According to PBEsol, a neutral F vacancy in KF [Fm-3m] (32-atom cell) has an average displacement of first-nearest-neighbor atoms away from the defect site of 0.081 angstrom and a displacement d_max of the most displaced host atom of 0.081 angstrom.
At the PBEsol level, neutral Al on the C site (Al_C) (6-fold site) in Al₈C₃N₄ [#166] (45 atoms per supercell) shows an average displacement of first-nearest-neighbor atoms away from the defect site of 0.249 angstrom and a displacement d_max of the most displaced host atom of 0.251 angstrom.
According to PBEsol, neutral Nb on the Ti site (Nb_Ti) (site 1 of 2) in HfNbTi₂O₈ [#1] (36 atoms per supercell) has an average displacement of first-nearest-neighbor atoms away from the defect site of 0.068 angstrom and a displacement d_max of the most displaced host atom of 0.362 angstrom.
At the PBEsol level, a neutral Mn vacancy (V_Mn) in MnFeAuAl [#216] (32 atoms per supercell) shows an average displacement of first-nearest-neighbor atoms away from the defect site of -0.067 angstrom and a displacement d_max of the most displaced host atom of 0.094 angstrom.
At the PBE level, a neutral Sc vacancy (V_Sc) in C15 ScCo₂ (24 atoms per supercell) shows an average displacement of first-nearest-neighbor atoms away from the defect site of -0.045 angstrom and a displacement d_max of the most displaced host atom of 0.362 angstrom.
At the PBE level, a neutral S vacancy (V_S) in galena (PbS) [#225] (32 atoms per supercell) shows an average displacement of first-nearest-neighbor atoms away from the defect site of -0.055 angstrom and a displacement d_max of the most displaced host atom of 0.055 angstrom.
According to r²SCAN, a neutral Au vacancy (V_Au) (next to 12 Au) in CuAu₇ [#225] (32 atoms per supercell) has an average displacement of first-nearest-neighbor atoms away from the defect site of -0.065 angstrom and a displacement d_max of the most displaced host atom of 0.065 angstrom.
At the PBE level, a neutral Ge vacancy (V_Ge) in Ge₂Si₃O₁₀ [#5] (30 atoms per supercell) shows an average displacement of first-nearest-neighbor atoms away from the defect site of -0.340 angstrom and a displacement d_max of the most displaced host atom of 1.279 angstrom.
According to PBEsol, neutral S on the Pt site (S_Pt) in SnPtS₄ [#74] (24 atoms per supercell) has an average displacement of first-nearest-neighbor atoms away from the defect site of 0.059 angstrom and a displacement d_max of the most displaced host atom of 0.084 angstrom.
At the PBEsol level, a neutral Cr vacancy (V_Cr) in CrSi [#198] (32 atoms per supercell) shows an average displacement of first-nearest-neighbor atoms away from the defect site of -0.036 angstrom and a displacement d_max of the most displaced host atom of 0.207 angstrom.
According to r²SCAN, a neutral Al vacancy (V_Al) (next to 2 As and 2 Sb) in GaAl₄As₃Sb₂ [#8] (30 atoms per supercell) has an average displacement of first-nearest-neighbor atoms away from the defect site of -0.252 angstrom and a displacement d_max of the most displaced host atom of 0.445 angstrom.
At the PBE+D3(BJ) level, neutral S on the Mo site (S_Mo) (site 4 of 4) in Mo₄S₅Se₃ [#156] (36 atoms per supercell) shows an average displacement of first-nearest-neighbor atoms away from the defect site of 0.066 angstrom and a displacement d_max of the most displaced host atom of 0.121 angstrom.
According to PBE, a neutral Zn vacancy (V_Zn) in wurtzite ZnS [#186] (36 atoms per supercell) has an average displacement of first-nearest-neighbor atoms away from the defect site of -0.012 angstrom and a displacement d_max of the most displaced host atom of 0.071 angstrom.
According to PBEsol, a neutral Li vacancy (V_Li) in LiMnAs [#129] (24 atoms per supercell) has an average displacement of first-nearest-neighbor atoms away from the defect site of 0.008 angstrom and a displacement d_max of the most displaced host atom of 0.033 angstrom.
At the PBEsol level, a neutral B vacancy (V_B) (site 2 of 2) in MgScB₄ [#47] (24 atoms per supercell) shows an average displacement of first-nearest-neighbor atoms away from the defect site of 0.163 angstrom and a displacement d_max of the most displaced host atom of 0.172 angstrom.
At the PBE level, neutral In on the Al site (In_Al) (6-fold site) in InGaAl₂O₆ [#8] (30 atoms per supercell) shows an average displacement of first-nearest-neighbor atoms away from the defect site of 0.182 angstrom and a displacement d_max of the most displaced host atom of 0.243 angstrom.